Computed values

monoclinic KNa2PO3S (Cm), neutral O-site vacancy (site 2 of 2), 32 atoms per supercell, pure elements as reference
functional: r2SCAN
formation enthalpy: 4.9 eV

cubic Rb2NaAsF6 (Fm-3m), substitutional Cd impurity at the Na site, site fraction 1/4
functional: r2SCAN
remark: doubtful
net magnetic moment of the simulation cell (spin only): 0.407 Bohr magnetons
max. atomic spin moment ms: 0.071 Bohr magnetons

orthorhombic Fe2Co3Si3 (Amm2)
functional: HISS
net magnetic moment μ: 1.0 μB per atom

trigonal TiPt2Se3Te3 (P3m1), substitutional Bi impurity at the Te site (site 3 of 3), site fraction 1/12
functional: r²SCAN+rVV10
remark: doubtful: the cells may be in different spin or electronic states, so their differences needn't come from the stated change
DOS near EF (about ±0.4 eV): 0.395 states/eV per atom
spin polarization near EF: 29.81 %
net magnetic moment of the simulation cell (spin only): 1.317 Bohr magnetons
max. atomic spin moment ms: 0.488 Bohr magnetons

tetragonal CdSn4Te5 (I4), (110)-oriented surface, film thickness 13.9 Å
functional: r2SCAN
EA: 4.2 eV

tetragonal Sc2TiSnN (P4/mmm), substitutional As impurity at the N site, site fraction 1/6
functional: r2SCAN
lattice parameter a: 4.579 angstrom
unit cell dimension c: 4.207 angstrom
⟨d⟩ from the doped site to its 6 NNs: 2.443 angstrom
relative variation of the volume per atom: 6.046 %

MgCuP (P63mc), (11-20) surface, 7.9 Å film
functional: PBEsol
E_vac − E_VBM: 4.3 eV

orthorhombic Ti2Zn5Sn (Pbam)
functional: r2SCAN
DOS near EF (about ±0.4 eV): 0.402 states/eV per atom

tetragonal Ni8In2P (P4/mmm), substitutional As impurity at the P site, site fraction 1/4
functional: r2SCAN
lattice parameter a: 3.679 angstrom
unit cell dimension c: 10.09 angstrom
⟨d⟩ from the doped site to its 8 NNs: 2.303 angstrom
relative variation of the volume per atom: 0.879 %

tetragonal TbFe2Si2 (I4/mmm)
functional: PBEsol
remark: not the ground state
lattice parameter a: 3.905 angstrom
unit cell dimension c: 9.400 angstrom
experiment: a = 3.921, c = 9.953 Å (ThCr2Si2 type)

rhombohedral Ta4Mo3 (R-3m), (0001)-oriented surface, film thickness 13.1 Å
functional: HSE06
remark: doubtful: it includes the strain energy of another functional's geometry
surface energy σ: 3.1 J/m²

Ti2Cr2Al7Ga5 (I-42m)
functional: MACE-MPA-0 (machine-learned potential)
bulk modulus B: 113 GPa